crystal  space group  case  method  remark  result
gamma-MoC  #187  -  LDA  -  density of states within about 0.2 eV of the Fermi energy 0.207 states/eV per atom; average band velocity magnitude at EF 5.840 10⁵ m/s
AgCNi₃  #221  -  LDA  -  density of states within about 0.2 eV of the Fermi energy 0.992 states/eV per atom; largest atomic spin magnetic moment 0.000 μ_B
hcp Os  -  -  PBE  -  density of states within about 0.2 eV of the Fermi energy 0.601 states/eV per atom; average band velocity magnitude at EF 7.664 10⁵ m/s
NaAg₂Sb  #225  -  WC  -  density of states within about 0.2 eV of the Fermi energy 0.141 states/eV per atom
NbCu  #194  -  LDA  doubtful  density of states within about 0.2 eV of the Fermi energy 0.666 states/eV per atom; average band velocity magnitude at EF 2.561 10⁵ m/s
Al₃N₂As  #156  -  WC  -  density of states within about 0.2 eV of the Fermi energy 0.188 states/eV per atom
MoTaW₂  #99  lattice fixed to that of TiTaW₂  PBE  -  density of states within about 0.2 eV of the Fermi energy 0.432 states/eV per atom; average band velocity magnitude at EF 7.320 10⁵ m/s
AgAl₃  #139  -  LDA  -  density of states within about 0.2 eV of the Fermi energy 0.328 states/eV per atom; average band velocity magnitude at EF 13.38 10⁵ m/s
Sc₂BC₂  #139  -  r2SCAN  -  density of states within about 0.2 eV of the Fermi energy 0.349 states/eV per atom
D022 HfAl₃  #139  -  PBE  -  density of states within about 0.2 eV of the Fermi energy 0.316 states/eV per atom; average band velocity magnitude at EF 6.476 10⁵ m/s
LaPt₂B₂C  #139  -  PBEsol  -  density of states within about 0.2 eV of the Fermi energy 0.353 states/eV per atom; unscreened plasma energy averaged over polarisation directions 4.897 eV; bare in-plane plasma frequency ωp,ab 4.716 eV; unscreened plasma frequency along c 5.239 eV; ρ × λ (directional average) 12.44 10⁻¹⁶ Ω m²; ρ0λ within the basal plane 13.52 10⁻¹⁶ Ω m²
TiTaAg2  P-6m2  -  r2SCAN  doubtful: the average over energy may be far from the value at the Fermi level itself, and can even change the other way  density of states within about 0.2 eV of the Fermi energy 0.950 states/eV per atom
Ru₃Cu  #187  -  PBE  -  density of states within about 0.2 eV of the Fermi energy 0.749 states/eV per atom; average band velocity magnitude at EF 5.023 10⁵ m/s
Cr3Si-type Mo₃Al  -  under an applied pressure of 3 GPa  AM05  -  density of states within about 0.2 eV of the Fermi energy 0.415 states/eV per atom
Nb₃MoN₄  #187  -  PBEsol  -  density of states within about 0.2 eV of the Fermi energy 0.275 states/eV per atom; G_Hill 182.3 GPa; aggregate Young's modulus Y (VRH) 465.6 GPa; C11 614.5 GPa; C12 231.0 GPa; C13 201.5 GPa
fluorite-type PtAl₂  -  -  PBEsol  -  density of states within about 0.2 eV of the Fermi energy 0.391 states/eV per atom; average band velocity magnitude at EF 10.03 10⁵ m/s; G_Hill 41.50 GPa; aggregate Young's modulus Y (VRH) 113.3 GPa; C11 187.1 GPa; C12 116.6 GPa